- Ba2SmInSe5 (Cmc2_1): AM05 formation energy -1.62 eV per atom
- Ce3Ga3Ge2O10S3 (P-62c): optB88-vdW magnetic moment 0.14 μB per atom